Computed values

YBiO4 [P2/c] by DFT-PBEsol → K_0 132 GPa
Sr2Ag2ZrSe2S3 [C2/m] by BLYP (remark: doubtful: it includes the strain energy of another functional's geometry) → excess enthalpy over a mechanical mixture of C2/m Sr2Ag2ZrS5 and C2/m Sr2Ag2ZrSe5 14.46 meV/atom